Calculated properties

HgCuCa₁₄O₁₆ in No. 47 was studied in r2SCAN+U, where its D_calc equals 4.13 g/cm3 and its energy above the lowest-energy combination of other phases equals 37 meV per atom.
HgYCsSe₃ in No. 63 was studied in r2SCAN+rVV10, where its D_calc equals 5.90 g/cm3, its energy above the lowest-energy combination of other phases equals -12 meV per atom and its cohesive energy equals 3.78 eV per atom. When HgYCsSe3 (Cmcm) is measured, the density is 5.954 g/cm³ (orthorhombic, calculated from X-ray cell).
Al₂GaN₃ in No. 36 was studied in DFT-r2SCAN, where its D_calc equals 4.28 g/cm3, its energy above the lowest-energy combination of other phases equals 2 meV per atom and its cohesive energy equals 5.37 eV per atom.
Within r2SCAN+D4, Si(NH2)2F2 in C2/m is found to have a D_calc of 2.42 g/cm3 and an energy above the lowest-energy combination of other phases of -3 meV per atom.
Within r2SCAN+rVV10, Sc₄SbS₃ in No. 194 is found to have a D_calc of 4.31 g/cm3, an energy above the lowest-energy combination of other phases of 31 meV per atom, a cohesive energy of 5.49 eV per atom and a D(EF) of 0.52 per eV per atom.
Within DFT-r2SCAN, Be₂Si₂As₃P in No. 5 is found to have a D_calc of 3.73 g/cm3 and an energy above the lowest-energy combination of other phases of 4 meV per atom.
Within r2SCAN+rVV10, Pb3CdSe4 in R-3m is found to have a D_calc of 8.00 g/cm3, an energy above the lowest-energy combination of other phases of 24 meV per atom and a cohesive energy of 3.34 eV per atom.
Within DFT-r2SCAN, Zn3BeSe4 in I-42m is found to have a D_calc of 5.10 g/cm3, an energy above the lowest-energy combination of other phases of 10 meV per atom and a cohesive energy of 3.15 eV per atom.
Within DFT-r2SCAN, PdHfLi in No. 129 is found to have a D_calc of 9.47 g/cm3, an energy above the lowest-energy combination of other phases of -19 meV per atom, a cohesive energy of 4.50 eV per atom and a D(EF) of 0.34 per eV per atom.
CaSc2Pt3 in P4/mmm was studied in DFT-r2SCAN, where its D_calc equals 10.53 g/cm3, its energy above the lowest-energy combination of other phases equals -3 meV per atom, its cohesive energy equals 5.74 eV per atom and its D(EF) equals 0.50 per eV per atom.
Within DFT-r2SCAN, MoIn₆O₁₂ in No. 148 is found to have a D_calc of 6.94 g/cm3, an energy above the lowest-energy combination of other phases of 32 meV per atom and a cohesive energy of 4.72 eV per atom.
Within DFT-r2SCAN, In₂Ti₂N in No. 164 is found to have a D_calc of 6.88 g/cm3, an energy above the lowest-energy combination of other phases of 123 meV per atom, a cohesive energy of 4.64 eV per atom and a D(EF) of 0.82 per eV per atom.
Ga₂SrTe₄ in No. 66 was studied in r2SCAN+rVV10, where its D_calc equals 5.33 g/cm3, its energy above the lowest-energy combination of other phases equals -20 meV per atom and its cohesive energy equals 3.45 eV per atom.
Within DFT (LDA), Bi₄Te₂Se in No. 166 is found to have a D_calc of 8.81 g/cm3, an energy above the lowest-energy combination of other phases of -2 meV per atom and a D(EF) of 0.03 per eV per atom.
Zn₃MgSr₃ in No. 63 was studied in DFT-r2SCAN, where its D_calc equals 3.88 g/cm3, its energy above the lowest-energy combination of other phases equals 15 meV per atom, its cohesive energy equals 1.82 eV per atom and its D(EF) equals 0.68 per eV per atom.
Within DFT-r2SCAN, Mn6FeCo in P4/mmm is found to have a D_calc of 7.24 g/cm3, an energy above the lowest-energy combination of other phases of 59 meV per atom, a cohesive energy of 3.62 eV per atom and a D(EF) of 0.35 per eV per atom.
Al₂Ca₃Ge₂ in No. 71 was studied in DFT-r2SCAN, where its D_calc equals 3.06 g/cm3, its energy above the lowest-energy combination of other phases equals -12 meV per atom, its cohesive energy equals 3.64 eV per atom and its D(EF) equals 0.24 per eV per atom.
Zr₃Te₄S₂ in No. 156 was studied in rev-vdW-DF2, where its D_calc equals 5.69 g/cm3, its energy above the lowest-energy combination of other phases equals 27 meV per atom and its D(EF) equals 0.21 per eV per atom.
Within DFT-r2SCAN, TlRhSm₄ in No. 216 is found to have a D_calc of 9.00 g/cm3, an energy above the lowest-energy combination of other phases of -7 meV per atom and a D(EF) of 0.71 per eV per atom.
Within r2SCAN+U, SrNi2(PO4)2 in P-1 is found to have a D_calc of 4.37 g/cm3 and an energy above the lowest-energy combination of other phases of -6 meV per atom.
Within r2SCAN+U, Fe₂Mg₃O₇ in No. 36 is found to have a D_calc of 4.21 g/cm3 and an energy above the lowest-energy combination of other phases of 103 meV per atom.
Within r2SCAN+rVV10, BiSn₂Ba in No. 123 is found to have a D_calc of 7.76 g/cm3, an energy above the lowest-energy combination of other phases of 125 meV per atom, a cohesive energy of 3.38 eV per atom and a D(EF) of 0.63 per eV per atom.
Within DFT-r2SCAN, SnGa₄O₈ in No. 12 is found to have a D_calc of 5.81 g/cm3, an energy above the lowest-energy combination of other phases of 10 meV per atom and a cohesive energy of 4.90 eV per atom.
ZnMoO4 in P2/c was studied in DFT-r2SCAN, where its D_calc equals 5.72 g/cm3, its energy above the lowest-energy combination of other phases equals -26 meV per atom and its cohesive energy equals 5.06 eV per atom. In experiments on ZnMoO4 (P-1), the density is 4.34 g/cm³.
Within DFT-r2SCAN, δ-Ni₃Nb is found to have a D_calc of 9.29 g/cm3, an energy above the lowest-energy combination of other phases of -79 meV per atom, a cohesive energy of 5.36 eV per atom and a D(EF) of 0.63 per eV per atom.
Within DFT-r2SCAN, Cd3NpO6 in R-3 is found to have a D_calc of 7.75 g/cm3, an energy above the lowest-energy combination of other phases of 0 meV per atom and a cohesive energy of 4.45 eV per atom.
CdLiBO₃ in No. 2 was studied in rev-vdW-DF2, where its D_calc equals 4.44 g/cm3 and its energy above the lowest-energy combination of other phases equals -8 meV per atom. When it is measured, the density is 4.5 g/cm³ (α, triclinic).
Within DFT-r2SCAN, Co in P4132 is found to have a D_calc of 8.97 g/cm3, an energy above the lowest-energy combination of other phases of 60 meV per atom, a cohesive energy of 4.67 eV per atom and a D(EF) of 0.71 per eV per atom. Experimentally, Co (hcp, P63/mmc) has a cohesive energy of 4.39 eV per atom. Experimentally, Co (α, hexagonal, P63/mmc) has a density of 8.9 g/cm³.
V₂TaC in No. 63 was studied in DFT-r2SCAN, where its D_calc equals 9.71 g/cm3, its energy above the lowest-energy combination of other phases equals 92 meV per atom, its cohesive energy equals 6.63 eV per atom and its D(EF) equals 0.56 per eV per atom.
Ni₂ZnO₄ in No. 141 was studied in DFT-r2SCAN, where its D_calc equals 5.96 g/cm3, its energy above the lowest-energy combination of other phases equals -31 meV per atom, its cohesive energy equals 4.41 eV per atom and its D(EF) equals 0.10 per eV per atom.
Within DFT-r2SCAN, LaSiO₃F in No. 190 is found to have a D_calc of 4.93 g/cm3, an energy above the lowest-energy combination of other phases of -5 meV per atom and a cohesive energy of 6.64 eV per atom.
CsCl-type SrO was studied in DFT-r2SCAN, where its D_calc equals 5.76 g/cm3, its energy above the lowest-energy combination of other phases equals 381 meV per atom and its cohesive energy equals 4.91 eV per atom. In experiments on SrO (Fm-3m), the cohesive energy is 5.2 eV per atom (atomization enthalpy at 298 K, from measured heats, thermochemical cycle). In experiments on SrO (cubic, Fm-3m), the density is 4.99 g/cm³ (single crystal, 300 K).